Within DFT (r2SCAN), a Ga atom (bonded to 5 O; 3.70 Å from the defect) at an O vacancy (charge 0; the missing O was bonded to 2 In and 2 Ga; nearest metals Ga at 1.5 Å, In at 1.9 Å, In at 2.3 Å, Ga at 2.5 Å and Ga at 3.4 Å) in a-InGaO (In:Ga = 1:2) (remark: such values missed their lab check; a learned potential made the glass; the sign means little, as η is near 1) is found to have a quadrupole coupling C_Q of ⁷¹Ga of 9.3 MHz and a field-gradient asymmetry η of 0.91.

interstitial oxygen in amorphous Ga₂O₃ (where at net charge 0 the defect is a peroxide dumbbell, its two O ends bound to Ga at 1.97/2.01 Å and 1.88/2.12 Å respectively) was studied in hybrid DFT (HSE06) (remark: a learned potential made the glass; not checked against measurements, and a related check on crystals missed; the RPA puts such levels lower in energy; one site in one model), where its transition level below conduction band (0/-2) equals 1.82 eV.

Within HSE06 on r2SCAN+rVV10 geometries, boron-doped wurtzite GaN (8.33% of cation sites) ((0001) film with εxx = εyy = +2% in the film plane, one Ga₄₄B₄N₄₈ SQS supercell, all dipoles reversed together via the layered hexagonal structure) (remark: not checked against measurements) is found to have a switching barrier of 414.9 meV per formula unit.

Within RPBE ΔSCF on r2SCAN+rVV10 geometries, a C atom (bonded to 3 H and N; one of 6 alike) of gaseous tris(dimethylamido)bismuth (Bi(NMe2)3) (isolated, in vacuum) (remark: its lab check passed, but lacked some of these elements) is found to have a core-level C 1s binding energy (from the vacuum level, calibrated to one measured line) of 290.69 eV and a core-level C 1s binding-energy shift (relative to C bonded to 4 H in gaseous CH4) of -0.16 eV.

the gas-phase ion-pair dissociation e⁻ + ZrH₃Cl → ZrH₂Cl⁺ + H⁻ + e⁻ was studied in ωB97M-V//ωB97X-D3(BJ) (remark: not checked against measurements), where its thermochemical threshold energy at 0 K equals 9.77 eV.

α-cristobalite SiO₂(101) with 4.9 single silanols per nm², in which 1.2 OH per nm² have been replaced by Cl (lateral cell area of 1.63 nm²) was studied in rev-vdW-DF2//r2SCAN+rVV10, where its shift of the vacuum level from the unmodified surface (against the potential deep in the slab) equals 0.13 eV.

Tricarbonyl(trimethylenemethane)ruthenium adsorbed on a full inhibitor layer of butanoic acid (bound by nPrCOOH + NH2* → C4H7O2* + NH3; 4.3 per nm²) on a-Si₃N₄ with 4.3 NH₂/nm² and 4.3 NH/nm² (lateral cell area: 1.16 nm²) was studied in optB88-vdW//r2SCAN+rVV10 (remark: not checked against measurements; one patch of a glass that a learned potential made; the slab has a lower form), where its molecular adsorption energy (negative if bound) equals -0.77 eV.

Within DFT (r2SCAN), Sn-doped t-Hf₀.₅Zr₀.₅O₂ (P42/nmc, 18.8% Sn on cation sites) (fully relaxed Hf₁₃Zr₁₃Sn₆O₆₄ supercell, one special quasi-random structure) (remark: not checked against measurements; the tetragonal cell is distorted, and is tetragonal only on average) is found to have a mean optical permittivity of 4.75.

Within DFT (r2SCAN), Co at the coincidence interface of Cu(111) with C-terminated 3C-SiC(-1-1-1) (one solute atom per 0.72 nm², matched at 13:9 surface cells, rotated by 13.9°, SiC strained by -1.4% and -1.4%) (remark: not checked against measurements; an idealized interface, with no sites tried inside the SiC) is found to have a segregation energy from a substitutional site in bulk Cu (negative if bound) (most stable site) of -0.21 eV.

Within r2SCAN+rVV10 on r2SCAN geometries, one impact of a neutral 35 eV Ar atom on dimerized Si(100) (2×1) with a single F chemisorbed on every dimer atom (incident along the normal, on a line that passes 1.31 Å from Si 2.5 Å below the top and 0.63 Å from Si 3.9 Å below the top, slab at 0 K) (remark: not checked against measurements; one trajectory, not a mean) is found to have a lasting energy change (of the relaxed slab holding the Ar and whatever left it, at rest, over the untouched slab and the free projectile) of 5.81 eV.

Within rev-vdW-DF2, the transition-state structure for C diffusing into CoSi₂(111) (Si termination) (C at 2.0 at./nm², between its strongest binding sites 0 to 2.58 Å and 2.58 to 5.16 Å under the surface) (remark: the saddle leads to a state with a displaced host atom) is found to have a vibrational frequency of C in the fixed host (lower of two modes across the path) of 444 cm⁻¹ and a vibrational frequency of C in the fixed host (higher of two modes across the path) of 763 cm⁻¹.

an isolated neutral Mg–Hg atom pair (head-on approach along the lowest potential curve found, at the stated c.m. energy) was studied in scalar-relativistic LDA (remark: not checked against measurements), where its distance of closest approach (at 1000 eV) equals 0.559 Å and its distance of closest approach (at 3000 eV) equals 0.3872 Å.

Within r2SCAN+rVV10, the reaction Al* + 3 F* + 2 H2(g) → AlH2F(g) + 2 HF(g) at the added Al atom (originally bonded to 5 F) on α-AlF₃ (011̄2) surface with one additional AlF₃ unit on it (lateral cell area of 1.92 nm²) (remark: this method missed its lab check on which materials etch) is found to have an overall reaction energy per atom removed of 6.98 eV.

gaseous MoCl2(CO)3 (name: tricarbonyldichloromolybdenum) was studied in r2SCAN-D4//ωB97X-D3(BJ) (remark: not checked against measurements), where its anion vertical detachment energy equals 3.86 eV.

the surface reaction C₂H₂(ad) → 2 CH(ad) on the Si-terminated (011) face of PtSi (lattice constants b < a < c) was studied in harmonic transition-state theory on rev-vdW-DF2 (remark: this method missed its lab check on barriers; the surface itself rearranges), where its log10 of the forward rate constant in s⁻¹ (200 °C) equals -16.3, its log10 of the forward rate constant in s⁻¹ (300 °C) equals -11.2, its log10 of the forward rate constant in s⁻¹ (400 °C) equals -7.6, its log10 of the backward rate constant in s⁻¹ (300 °C, per site at unit coverages) equals 5.0 and its log10 of the reaction probability per collision from the gas (300 °C) equals -8.6.

Within PBEsol ΔSCF on r2SCAN+rVV10 geometries, a surface O atom (bonded to H, and to S of the adsorbate; accepting an H bond from O, donating an H bond to O; 0.1 Å below the adsorbate-free surface's top heavy atom) beside reacted atomic S (turned into HOS (with OH from the slab, on Al)) on Al₂O₃ (amorphous, 7.2 surface OH per nm²) (surface concentration Γ = 0.90 nm⁻²) (remark: its lab check passed, but had no case like this; one small patch, and a learned potential made the glass; the surface is metastable, as it has a lower form; other products may be lower) is found to have a core-level O 1s binding energy (from the vacuum level of the adsorbate-free surface, calibrated to one measured line) of 537.71 eV and a core-level O 1s binding-energy shift (relative to the substrate's own line) of 1.66 eV.

the fcc Ir(111) / about 10 Å of melt-quenched TiN / fcc Ir(111) junction (mean of 3 small samples, listed from the bottom up, close-packed rows parallel, the two leads aligned) was studied in r2SCAN + Landauer transport (remark: this method missed its lab check on sharp joins of pure metals; a learned potential made the glass; the film is partly ordered), where its specific resistance equals 4.96 fΩ m².

the gas-phase reaction ReCp(CO)2(PEt3) → ReCp(CO)(PEt3) + CO was studied in ωB97M(2)//PBE0-D3(BJ) (remark: not checked against measurements), where its bond dissociation enthalpy at 298 K equals 286.5 kJ/mol.

Within PBEsol ΔSCF on r2SCAN+rVV10 geometries, a Ru atom (in C12H13Ru; bonded to 7 C, and to 2 Al and Ru of the surface) of reacted (benzene)(1,3-cyclohexadiene)ruthenium (split into C12H13Ru (on Al and Ru) and H (on Ru)) on clean RuAl(110) (surface concentration Γ = 1.00 nm⁻²) (remark: its lab check passed, but had no case like this; other products may be lower; less sure for a transition metal in a compound) is found to have a core-level Ru 3d5/2 binding-energy shift (relative to the substrate's own line) of 1.10 eV.

dissociative electron ionisation of an isolated CrO₂Cl(NH₂) molecule into CrO₂Cl⁺, neutral NH₂ and 2 outgoing electrons was studied in B2GP-PLYP-D3(BJ)//ωB97X-D3(BJ) (remark: not checked against measurements), where its thermochemical threshold energy at 0 K equals 13.23 eV.

a free-standing (101) slab of tetragonal (P42/nmc) HfO₂ with 6 cation layers (indexed on a 3.6 × 3.6 × 5.2 Å cell, bare, doped with 1 Zr for Hf per 45 Å² cell, dopants in the middle layers) was studied in one-shot HSE06 on r2SCAN+rVV10 orbitals and geometries (remark: not checked against measurements; the doped film is only metastable), where its solution energy (taking up monoclinic ZrO2 and giving off monoclinic HfO2) equals -0.052 eV per Zr.

interstitial Na in amorphous MgSiO₃ (charge state +1, averaged over cells) was studied in DD-PBE0 on r2SCAN geometries (remark: not checked against measurements; a learned potential made the glass), where its barrier to migrate 10 Å from its lowest site equals 2.15 eV.

the aq. reaction producing CH₃COOH + Ge(SiH₃)₂(OSiH₃)₂ from CH₃C(O)OOH + Ge(SiH₃)₃(OSiH₃) (in pure water, 1 M undissociated molecules, continuum solvation only) was studied in ωB97M-V/C-PCM//B3LYP-D4 (remark: checked against only a few measurements), where its Gibbs energy of reaction at 25 °C equals -440.3 kJ/mol.

a free-standing (100) film of 6 cation layers cut from rutile (P42/mnm) TiO2 (2×2 cell, with 1 × (O replaced by 2 F) on each face per 54 Å² cell) was studied in r2SCAN+rVV10 (remark: the same calculation in HSE06 missed its lab check; the k-mesh can miss a band edge), where its ionisation energy (from the bulk band edge, face with the higher vacuum level) equals 7.88 eV and its ionisation energy (from the bulk band edge, face with the lower vacuum level) equals 7.85 eV.